Calculated properties

Formula  Case  Method  Remark  Result
amorphous InGaZnO$_{4}$  O atom (bonded to 1 In, 1 Ga and 1 Zn; 2.95 Å from the defect) at an O vacancy (charge 0; the missing O was bonded to 3 In and 1 Ga; nearest metals In at 1.8 Å, In at 2.0 Å, In at 2.2 Å, Ga at 2.4 Å and Ga at 3.3 Å)  DFT-r2SCAN  not checked against measurements; a learned potential made the glass; with the core hole its sign may differ  initial-state contribution to the O 1s binding energy shift from the average over O atoms in the defect-free film -0.24 eV; O 1s binding energy shift in the initial-state approximation, relative to the same atom without the defect 0.04 eV
amorphous In-Ga-Zn oxide (In:Ga:Zn = 3:2:1)  O atom (bonded to 3 In and 1 Zn; 3.95 Å from the defect) at an O vacancy holding one H (charge +1; as H on metal; the missing O was bonded to 3 In and 1 Ga; nearest metals Ga at 2.1 Å, In at 2.2 Å, In at 2.3 Å, In at 2.6 Å and Zn at 3.6 Å)  DFT-r2SCAN  not checked against measurements; a learned potential made the glass; without the cell's charged background, about 0.2 eV higher per unit of positive charge; with the core hole its sign may differ  initial-state contribution to the O 1s binding energy shift from the average over O atoms in the defect-free film 0.53 eV; O 1s binding energy shift in the initial-state approximation, relative to the same atom without the defect 0.07 eV
a-In–Ga–Zn–O with cation ratio In:Ga:Zn = 1:3:6  O atom (bonded to 4 Zn; 2.96 Å from the defect) at an O vacancy holding two H (charge 0; as two H on metals; the missing O was bonded to 1 Ga and 3 Zn; nearest metals Ga at 1.9 Å, Zn at 2.0 Å, Zn at 2.0 Å, Zn at 2.3 Å and Ga at 3.4 Å)  DFT-r2SCAN  not checked against measurements; a learned potential made the glass; with the core hole its sign may differ  initial-state contribution to the O 1s binding energy shift from the average over O atoms in the defect-free film 0.43 eV; O 1s binding energy shift in the initial-state approximation, relative to the same atom without the defect -0.25 eV
amorphous In-Ga-Zn oxide (In:Ga:Zn = 5:1:6)  O atom (bonded to 2 In and 2 Zn; 2.82 Å from the defect) at interstitial H (charge -1; as H on metal; nearest metals Zn at 1.7 Å, In at 2.0 Å, In at 2.8 Å, In at 3.0 Å and Zn at 3.1 Å)  DFT-r2SCAN  not checked against measurements; a learned potential made the glass; usually not the lowest form at this charge; without the cell's charged background, about 0.2 eV higher per unit of positive charge; with the core hole its sign may differ  initial-state contribution to the O 1s binding energy shift from the average over O atoms in the defect-free film 0.24 eV; O 1s binding energy shift in the initial-state approximation, relative to the same atom without the defect -0.04 eV
amorphous In-Ga-Zn oxide (In:Ga:Zn = 2:1:1)  O atom (bonded to 1 In, 1 Ga and 1 Zn; to 2 In and 1 Zn without the defect; 2.56 Å from the defect) at an O vacancy holding one H (charge -1; as H on metal; the missing O was bonded to 3 In and 1 Zn; nearest metals Zn at 1.9 Å, In at 2.2 Å, In at 2.2 Å, In at 2.8 Å and Zn at 3.5 Å)  DFT-r2SCAN  not checked against measurements; a learned potential made the glass; it may ionize in a larger cell; metals trap two of the electrons, and in HSE06 such forms are almost never as stable as charge +1; without the cell's charged background, about 0.2 eV higher per unit of positive charge; with the core hole its sign may differ  initial-state contribution to the O 1s binding energy shift from the average over O atoms in the defect-free film -0.25 eV; O 1s binding energy shift in the initial-state approximation, relative to the same atom without the defect -0.04 eV
non-crystalline In-Zn oxide of metal composition In:Zn = 1:1  O atom (bonded to 2 In and 2 Zn; 3.13 Å from the defect) at interstitial H (charge -1; as a hydroxyl; nearest metals Zn at 2.5 Å, Zn at 2.5 Å, Zn at 2.6 Å, In at 2.6 Å and In at 2.6 Å)  DFT-r2SCAN  not checked against measurements; a learned potential made the glass; metals trap two of the electrons, and in HSE06 such forms are almost never as stable as charge +1; without the cell's charged background, about 0.2 eV higher per unit of positive charge; with the core hole its sign may differ  initial-state contribution to the O 1s binding energy shift from the average over O atoms in the defect-free film -0.17 eV; O 1s binding energy shift in the initial-state approximation, relative to the same atom without the defect -0.12 eV
a-In–Ga–Zn–O with cation ratio In:Ga:Zn = 1:1:2  O atom (bonded to 2 In and 2 Zn; 2.87 Å from the defect) at an O vacancy holding one H (charge +1; as H on metal; the missing O was bonded to 1 In, 1 Ga and 2 Zn; nearest metals Zn at 1.9 Å, Ga at 1.9 Å, In at 2.2 Å, Zn at 2.4 Å and In at 3.4 Å)  DFT-r2SCAN  not checked against measurements; a learned potential made the glass; without the cell's charged background, about 0.2 eV higher per unit of positive charge; with the core hole its sign may differ  initial-state contribution to the O 1s binding energy shift from the average over O atoms in the defect-free film -0.11 eV; O 1s binding energy shift in the initial-state approximation, relative to the same atom without the defect 0.20 eV
amorphous In-Ga-Zn oxide (In:Ga:Zn = 3:1:1)  O atom (bonded to 3 In and 1 Ga; 2.85 Å from the defect) at interstitial H (charge +1; as a hydroxyl; nearest metals In at 2.4 Å, In at 2.5 Å, In at 2.6 Å, Ga at 3.1 Å and In at 3.1 Å)  DFT-r2SCAN  not checked against measurements; a learned potential made the glass; without the cell's charged background, about 0.2 eV higher per unit of positive charge; with the core hole its sign may differ  initial-state contribution to the O 1s binding energy shift from the average over O atoms in the defect-free film -0.08 eV; O 1s binding energy shift in the initial-state approximation, relative to the same atom without the defect 0.12 eV
a-In–Ga–Zn–O with cation ratio In:Ga:Zn = 10:1:1  O atom (neighbours Ga at 1.92 Å (which has 5 O), In at 2.12 Å (5 O), In at 2.22 Å (5 O), In at 2.43 Å (6 O)), defect-free, quenched sample 2  DFT-r2SCAN  not checked against measurements; a learned potential made the glass  initial-state contribution to the O 1s binding energy shift from the average over O atoms in the defect-free film 0.16 eV
non-crystalline Ga-Zn oxide of metal composition Ga:Zn = 1:5  O atom (neighbours Zn at 1.93 Å (which has 4 O), Zn at 1.97 Å (4 O), Zn at 2.02 Å (4 O), Zn at 2.05 Å (4 O)), defect-free, quenched sample 2  DFT-r2SCAN  not checked against measurements; a learned potential made the glass  initial-state contribution to the O 1s binding energy shift from the average over O atoms in the defect-free film 0.58 eV
a-In–Ga–Zn–O with cation ratio In:Ga:Zn = 1:1:4  O atom (bonded to 1 In and 3 Zn; 3.78 Å from the defect) at interstitial H (charge -1; as a hydroxyl; nearest metals Zn at 2.3 Å, In at 2.6 Å, Ga at 2.7 Å, In at 2.8 Å and Ga at 2.8 Å)  DFT-r2SCAN  not checked against measurements; a learned potential made the glass; it may ionize in a larger cell; metals trap two of the electrons, and in HSE06 such forms are almost never as stable as charge +1; without the cell's charged background, about 0.2 eV higher per unit of positive charge; with the core hole its sign may differ  initial-state contribution to the O 1s binding energy shift from the average over O atoms in the defect-free film -0.13 eV; O 1s binding energy shift in the initial-state approximation, relative to the same atom without the defect 0.00 eV
non-crystalline In-Ga oxide of metal composition In:Ga = 1:5  O atom (bonded to 3 Ga; 3.17 Å from the defect) at an O vacancy holding one H (charge -1; as H on metal; the missing O was bonded to 3 Ga; nearest metals Ga at 1.6 Å, In at 1.8 Å, Ga at 2.1 Å, Ga at 3.1 Å and Ga at 3.4 Å)  DFT-r2SCAN  not checked against measurements; a learned potential made the glass; metals trap two of the electrons, and in HSE06 such forms are almost never as stable as charge +1; without the cell's charged background, about 0.2 eV higher per unit of positive charge; with the core hole its sign may differ  initial-state contribution to the O 1s binding energy shift from the average over O atoms in the defect-free film -0.02 eV; O 1s binding energy shift in the initial-state approximation, relative to the same atom without the defect -0.08 eV